First-principles data

fifth intermediate in the aqueous cleavage of the Si-N bond of Si(NHSiH3)(NH2)2-NHSiH3 (a cluster model of silicon nitride) by two HF, 3 further explicit waters, etchant at 1 mol/L, its parts already together, associative path; at this point: adduct
functional: B3LYP-D4/C-PCM
Si-N distance (bond to the leaving group): 1.985 Å

the second transition state in the aqueous cleavage of the Si-N bond of Si(NHSiH3)(OH)2-NHSiH3 (a cluster model of silicon nitride) by F⁻ with NH4⁺, 3 further explicit waters, etchant at 1 mol/L, its parts already together, associative path; at this point: H transfer
functional: B3LYP-D4/C-PCM
Si-N distance (bond to the leaving group): 1.882 Å
magnitude of the imaginary frequency: 1072 cm-1

TS2 for Si–N bond cleavage of Si(NH₂)₂(OH)–N(SiH₃)₂ by HF₂⁻/NH₄⁺ in water, a cluster model of Si₃N₄, 3 further explicit waters, etchant at 1 mol/L, its parts already together, associative path; at this point: 2 H transfers
functional: B3LYP-D4/C-PCM
Si-N distance (bond to the leaving group): 1.746 Å
magnitude of the imaginary frequency: 979 cm-1

transition structure of aqueous-phase Si-N bond cleavage in Si(CH₃)₃-NHSiH₃, a cluster representing SiCN, by H₂PO₄⁻, 3 further explicit waters, etchant at 1 mol/L, direct path with no adduct; at this point: Si-O forms and Si-N breaks
functional: B3LYP-D4/C-PCM
Si-N distance (bond to the leaving group): 1.936 Å
magnitude of the imaginary frequency: 52 cm-1
Si-O distance (forming bond): 2.839 Å
angle between the forming bond and the bond to the leaving group: 179 degrees

transition state of the gas-phase ligand exchange Ta(N(CH3)2)5 + SiH2Cl2 → TaH(N(CH3)2)4 + SiHCl2N(CH3)2, singlet path, step 2 of 2
functional: ωB97X-D3(BJ)
Si-N distance (bond that the reaction forms): 1.90 Å
Si-N Mayer bond order (bond that the reaction forms): 0.71

aqueous-phase first transition state for Si-N bond cleavage of Si(CH₃)₃-NHSiH₃, a SiCN cluster model, by OH⁻ in the presence of N(CH₃)₄⁺, 3 further explicit waters, etchant at 1 mol/L, its parts already together, associative path; at this point: Si-O forms
functional: B3LYP-D4/C-PCM
Si-N distance (bond to the leaving group): 1.876 Å
magnitude of the imaginary frequency: 66 cm-1
Si-O distance (forming bond): 2.207 Å
angle between the forming bond and the bond to the leaving group: 175 degrees

the third transition state in the aqueous cleavage of the Si-N bond of Si(CH3)2(NH2)-NHSiH3 (a cluster model of SiCN) by two HF, 3 further explicit waters, etchant at 1 mol/L, its parts already together, associative path; at this point: Si-N breaks
functional: B3LYP-D4/C-PCM
Si-N distance (bond to the leaving group): 2.557 Å
magnitude of the imaginary frequency: 64 cm-1

the first intermediate in the aqueous cleavage of the Si-N bond of Si(NH2)3-N(SiH3)2 (a cluster model of silicon nitride) by H2O2 (keeping its O-O bond), 3 further explicit waters, etchant at 1 mol/L, associative path; at this point: adduct
functional: B3LYP-D4/C-PCM
Si-N distance (bond to the leaving group): 1.775 Å
Si-O distance (new bond): 1.794 Å
angle between the new bond and the bond to the leaving group: 89 degrees